At the rev-vdW-DF2 level, an ordered monolayer of the thiol C11H22S (R-SH → RS* + ½ H2, R = undec-10-enyl) on clean Ta(110) (3.72 molecules per nm², 2 per cell) shows a n(gauche) for the tail bonds of 0 per cell, a mean number of surface anchoring bonds of 4 per molecule and a mean bond length between adsorbate S and surface Ta of 2.60 Å.
According to binary-encounter-Bethe (BEB) theory on G0W0 levels//ωB97X-D3(BJ), gaseous TaOBr (name: bromooxotantalum) (remark: not checked against measurements; a ground state's spin is unsure) has a peak electron-impact TICS of 11.1 Å² and an electron energy at which the ionization cross section peaks of 67 eV.
According to r²SCAN with HSE06 band edges, the Pb<sub>Mg</sub> defect in cubic ordered Mg<sub>0.125</sub>Zn<sub>0.875</sub>Se (space group F-43m) (an ordered alloy) (remark: a further charge may be stable) has a most positive stable charge state of 2 e and a lowest thermodynamically stable charge state of 0.00 e.
According to DD-PBE0 on HSE06 geometries, O<sub>i</sub>-Y<sub>Al</sub> in α-alumina (space group R-3c) (charge +1, spin 1/2, about C1 symmetry, nucleus: Y with 10 O at 2.02 to 3.05 Å, part of the defect, 2.45 Å from the atom with the most spin) (remark: the isotropic part lacks core polarization) has an isotropic part of the ⁸⁹Y hyperfine tensor of 5.75 MHz and a ⁸⁹Y dipolar hyperfine coupling constant T (A∥ = A<sub>iso</sub> + 2T) of 0.29 MHz.
At the r²SCAN on HSE06 geometries level, the Hg<sub>Si</sub> defect in α-quartz silica (space group P3<sub>2</sub>21) (charge -1, spin 1/2, about C2 symmetry) shows a total net spin on mercury atoms of 0.23 electrons, a total net spin on oxygen atoms of 0.77 electrons and a total net spin on silicon atoms of 0.01 electrons.
At the harmonic transition-state theory on r²SCAN+rVV10//rev-vdW-DF2 level, the reaction ZrCpCl* → ZrCl* + (Cp)* on Al-terminated D023-ZrAl3(110) (remark: the same calculation in rev-vdW-DF2 missed its lab check on barriers; a much lower path may exist; DFT didn't follow the whole path) shows a log10(k<sub>f</sub>/s⁻¹) at 200 °C of -6.0, a log10(k<sub>f</sub>/s⁻¹) at 300 °C of -2.5, a log10(k<sub>f</sub>/s⁻¹) at 400 °C of -0.1 and a log10 of the reverse rate coefficient in s⁻¹ per surface site at 300 °C, for unit coverages of the reacting species of 7.1.
According to LAK ΔSCF on r²SCAN geometries, the O atom (of those within 4 Å) whose 1s level changes most at an O vacancy (charge 0) in amorphous multicomponent oxide with In, Ga and Zn cations in a mole ratio of 1:4:1 (remark: not checked against measurements; a learned potential made the glass; some sites may ionize in a larger cell; some sites include a lasting rearrangement of the glass) has an O 1s BE shift vs. the defect-free film's O mean (average of 32 sites) of -0.12 eV, a lowest O 1s core-level shift among 32 sites, relative to the mean O 1s binding energy of the defect-free film of -1.24 eV, an O 1s core-level binding energy shift relative to the O average in the defect-free film (maximum over 32 sites) of 0.90 eV, a 1σ spread of the O 1s core-level binding-energy shift over 32 sites of 0.54 eV, an average O 1s chemical shift for oxygen bonded to 3 Ga (8 sites, relative to the mean oxygen binding energy in the defect-free film) of 0.09 eV and an O 1s XPS binding energy shift from the oxygen average of the defect-free film, mean of the 8 sites coordinated to 1 In and 2 Ga of 0.04 eV.
According to RPBE//r²SCAN+rVV10, initially bare rutile SnO2(110), after adsorbing 0.8 HBr per nm² (1.29 nm² cell) (remark: sensitive to the slab's thickness) has a modification-induced vacuum level shift, measured against the potential deep inside the slab of -0.02 eV.
At the rev-vdW-DF2 level, substitutional Zn at the Ni site 1.4 Å below the Al-terminated NiAl(100) surface shows a Δz of Zn from the topmost clean-surface atoms (positive outward) of -1.43 Å, a deviation of the zinc atom from the regular lattice position of 0.07 Å, a distance between Zn and the closest Al atom of 2.57 Å, a distance between Zn and the closest Ni atom of 2.79 Å, a Bader charge on Zn of -0.94 e and a max. host atom displacement of 0.14 Å.
At the PW6B95-D3(BJ)//ωB97X-D3(BJ) level, the gas-phase oxidative addition Rh(Me-amd)(CO)2 + CH3OH → RhH(Me-amd)(CH3O)(CO)2 (Me-amd: N,N'-dimethylacetamidinate) (remark: the same calculation in ωB97M-V missed its lab check on activation energies) shows a ΔH‡(298 K) relative to separated reactants on the singlet surface of 179.7 kJ/mol.
According to PBEsol on HSE06 geometries, H<sub>i</sub>-Si<sub>Zr</sub> in m-zirconia (charge 0, spin 1/2, about C1 symmetry, nucleus: Zr with 7 O at 2.04 to 2.27 Å, 3.37 Å from the atom with the most spin) (remark: this charge is never the stable one) has a quadrupole interaction constant eQV_zz/h for zirconium-91 of -15.2 MHz and a net unpaired spin inside the atomic Voronoi polyhedron of 0.010 electrons.
At the LAK on r²SCAN geometries level, a Ga atom (bonded to 4 O; 3.44 Å from the defect) at interstitial H (charge +1; as a hydroxyl; nearest metals Ga at 2.4 Å, In at 2.5 Å, In at 2.5 Å, Zn at 2.7 Å and Ga at 2.9 Å) in amorphous In-Ga-Zn oxide (In:Ga:Zn = 1:3:2) (remark: such values missed their lab check; a learned potential made the glass) shows a ⁷¹Ga QCC (C_Q) of -11.9 MHz.